Simulation summary

Within GGA-PBEsol, TiVSi4 [Amm2, orthorhombic] (under biaxial strain of -1.2% in the (010) plane) (remark: doubtful: the k-mesh, or the interpolation on it, may be too coarse) is found to have an electronic DOS in a window of about ±0.2 eV centered on the Fermi energy of 0.512 states/eV per atom. Fe2ZrSi2 [I4/mmm, tetragonal] (under biaxial strain of -2.4% in the (001) plane) was studied in rev-vdW-DF2, where its electronic DOS in a window of about ±0.2 eV centered on the Fermi energy equals 0.932 states/eV per atom and its direction-averaged in-plane stress σ_ip (positive for tension) equals -6.517 GPa. copper monosulfide [P42/mmc, tetragonal] was studied in WC, where its electronic DOS in a window of about ±0.2 eV centered on the Fermi energy equals 0.382 states/eV per atom and its average band velocity magnitude at E_F equals 6.372 10⁵ m/s. IrAuGe2 [Pmn21, orthorhombic] was studied in GGA-PBE, where its electronic DOS in a window of about ±0.2 eV centered on the Fermi energy equals 0.348 states/eV per atom. copper was studied in WC, where its electronic DOS in a window of about ±0.2 eV centered on the Fermi energy equals 0.299 states/eV per atom and its average band velocity magnitude at E_F equals 10.89 10⁵ m/s. Within GGA-PBE, ordered In0.5Al0.5Sb [R-3m, rhombohedral] is found to have an electronic DOS in a window of about ±0.2 eV centered on the Fermi energy of 0.568 states/eV per atom and an average band velocity magnitude at E_F of 7.938 10⁵ m/s. Within r²SCAN, EuTe [Fm-3m] (remark: doubtful) is found to have an electronic DOS in a window of about ±0.2 eV centered on the Fermi energy of 0.516 states/eV per atom and a spin polarization near the Fermi level of 85.96 %. Within LDA, TaNbC2 [P4/mmm] (+1.5% biaxial strain in the (110) plane) is found to have an electronic DOS in a window of about ±0.2 eV centered on the Fermi energy of 0.341 states/eV per atom, an average band velocity magnitude at E_F of 8.446 10⁵ m/s, an E(ε) − E(0) of 12.35 meV atom⁻¹ and a direction-averaged in-plane stress σ_ip (positive for tension) of 11.56 GPa. Nb2Cr2CN [P4mm] (-1.5% biaxial strain in the (001) plane) was studied in GGA-PBEsol, where its electronic DOS in a window of about ±0.2 eV centered on the Fermi energy equals 0.372 states/eV per atom, its E(ε) − E(0) equals 11.13 meV atom⁻¹ and its direction-averaged in-plane stress σ_ip (positive for tension) equals -11.10 GPa. Within GGA-PBEsol, NbTa [Pm-3m] is found to have an electronic DOS in a window of about ±0.2 eV centered on the Fermi energy of 1.408 states/eV per atom, an average band velocity magnitude at E_F of 5.694 10⁵ m/s, an arithmetic mean of the Voigt and Reuss shear moduli of 55.82 GPa, a Young's modulus (Voigt–Reuss–Hill average) of 152.9 GPa, a C11 of 280.2 GPa and a C12 of 154.3 GPa. Within GGA-PBE, ZrTi2Nb2N5 [Imm2, orthorhombic] is found to have an electronic DOS in a window of about ±0.2 eV centered on the Fermi energy of 0.455 states/eV per atom. ordered Hf0.25Ti0.75N [Cmmm, orthorhombic] ([100]–[010] shear strain: +2.25%) was studied in LDA, where its electronic DOS in a window of about ±0.2 eV centered on the Fermi energy equals 0.389 states/eV per atom, its E(ε) − E(0) equals 2.486 meV atom⁻¹ and its shear stress τ equals 3.630 GPa. CoNi3Si4 [Pm, monoclinic] was studied in LDA, where its electronic DOS in a window of about ±0.2 eV centered on the Fermi energy equals 0.262 states/eV per atom. cubic vanadium carbide was studied in LDA, where its electronic DOS in a window of about ±0.2 eV centered on the Fermi energy equals 0.528 states/eV per atom, its average band velocity magnitude at E_F equals 4.919 10⁵ m/s, its arithmetic mean of the Voigt and Reuss shear moduli equals 245.7 GPa, its Young's modulus (Voigt–Reuss–Hill average) equals 597.3 GPa, its C11 equals 751.3 GPa and its C12 equals 149.3 GPa. As measured, it has a shear modulus of 159 GPa and a Young's modulus of 434 GPa (B1). NbTi [Pm-3m] (on the lattice of NbRu) was studied in SCAN, where its electronic DOS in a window of about ±0.2 eV centered on the Fermi energy equals 1.661 states/eV per atom and its average band velocity magnitude at E_F equals 4.507 10⁵ m/s. MoAg [Cmmm, orthorhombic] (+2% [001] uniaxial strain) was studied in LAK, where its electronic DOS in a window of about ±0.2 eV centered on the Fermi energy equals 0.747 states/eV per atom, its E(ε) − E(0) equals 2.046 meV atom⁻¹ and its σ_uniaxial (tensile > 0) equals 1.801 GPa. Within WC, L21 ZnCo2Ge is found to have an electronic DOS in a window of about ±0.2 eV centered on the Fermi energy of 0.661 states/eV per atom, an average band velocity magnitude at E_F of 2.567 10⁵ m/s and a highest spin magnetic moment among all atomic sites of 0.000 Bohr magnetons. Within GGA-PBEsol, MnFeNi6 [P4/mmm] (+2.4% biaxial strain in the (110) plane, other dimensions held) is found to have an electronic DOS in a window of about ±0.2 eV centered on the Fermi energy of 0.757 states/eV per atom, a spin polarization near the Fermi level of -43.59 % and a highest spin magnetic moment among all atomic sites of 3.478 Bohr magnetons. Within GGA-PBE, Ba2TiTaO6 [P4/mmm, tetragonal] (under biaxial strain of -2.25% in the (001) plane) is found to have an electronic DOS in a window of about ±0.2 eV centered on the Fermi energy of 0.228 states/eV per atom, an E(ε) − E(0) of 16.73 meV atom⁻¹ and a direction-averaged in-plane stress σ_ip (positive for tension) of -8.958 GPa. NaLaAg2Zn2 [Cm] (+1.6% uniaxial strain along [010]) was studied in GGA-PBE, where its electronic DOS in a window of about ±0.2 eV centered on the Fermi energy equals 0.591 states/eV per atom, its E(ε) − E(0) equals 1.154 meV atom⁻¹ and its σ_uniaxial (tensile > 0) equals 1.071 GPa. ordered Pt2Ge0.5Si0.5 [C2/m, monoclinic] was studied in GGA-PBE, where its electronic DOS in a window of about ±0.2 eV centered on the Fermi energy equals 0.249 states/eV per atom. Within PBEsol+SOC, a nanosheet of Pt3Te2 (in-plane ε_xx = ε_yy = -2%) (remark: doubtful) is found to have an electronic DOS in a window of about ±0.2 eV centered on the Fermi energy of 0.375 states/eV per atom. TiNbO4 [P-4m2, tetragonal] was studied in GGA-PBEsol, where its electronic DOS in a window of about ±0.2 eV centered on the Fermi energy equals 0.668 states/eV per atom, its spin polarization near the Fermi level equals 85.54 % and its highest spin magnetic moment among all atomic sites equals 0.482 Bohr magnetons. Ni3ZnN [Pm-3m] (on the lattice of Ni3ZnC) was studied in LDA, where its electronic DOS in a window of about ±0.2 eV centered on the Fermi energy equals 0.618 states/eV per atom and its highest spin magnetic moment among all atomic sites equals 0.000 Bohr magnetons. Within GGA-PBE, InAlO3 [Pm-3m, cubic] is found to have an electronic DOS in a window of about ±0.2 eV centered on the Fermi energy of 0.228 states/eV per atom. Within r2SCAN+rVV10, 1T-niobium disulfide [P-3m1, trigonal] is found to have an electronic DOS in a window of about ±0.2 eV centered on the Fermi energy of 0.615 states/eV per atom and an average band velocity magnitude at E_F of 4.382 10⁵ m/s. rock salt yttrium monoselenide [Fm-3m, cubic] (at p = 1 GPa) was studied in r²SCAN, where its electronic DOS in a window of about ±0.2 eV centered on the Fermi energy equals 0.487 states/eV per atom and its average band velocity magnitude at E_F equals 8.669 10⁵ m/s. Within GGA-PBE, D022 Pd3Ta [I4/mmm] is found to have an electronic DOS in a window of about ±0.2 eV centered on the Fermi energy of 0.355 states/eV per atom and an average band velocity magnitude at E_F of 5.358 10⁵ m/s. Cd3B2Ge3C2 [P-6m2] was studied in GGA-PBEsol, where its electronic DOS in a window of about ±0.2 eV centered on the Fermi energy equals 0.326 states/eV per atom. Within r²SCAN, TaW2 [Fmmm, orthorhombic] (under biaxial strain of +1.5% in the (001) plane) is found to have an electronic DOS in a window of about ±0.2 eV centered on the Fermi energy of 0.453 states/eV per atom, an average band velocity magnitude at E_F of 7.403 10⁵ m/s, an E(ε) − E(0) of 9.171 meV atom⁻¹ and a direction-averaged in-plane stress σ_ip (positive for tension) of 5.661 GPa. Mo3FeN4 [P2/m, monoclinic] (+3% [010] uniaxial strain) was studied in GGA-PBE, where its electronic DOS in a window of about ±0.2 eV centered on the Fermi energy equals 0.587 states/eV per atom, its spin polarization near the Fermi level equals 0.50 %, its highest spin magnetic moment among all atomic sites equals 2.535 Bohr magnetons, its E(ε) − E(0) equals 10.15 meV atom⁻¹ and its σ_uniaxial (tensile > 0) equals 11.04 GPa. NiBe3 [Pm-3m, cubic] was studied in GGA-PBEsol, where its electronic DOS in a window of about ±0.2 eV centered on the Fermi energy equals 0.316 states/eV per atom, its average band velocity magnitude at E_F equals 8.274 10⁵ m/s, its arithmetic mean of the Voigt and Reuss shear moduli equals 76.50 GPa, its Young's modulus (Voigt–Reuss–Hill average) equals 197.9 GPa, its C11 equals 189.4 GPa and its C12 equals 144.8 GPa.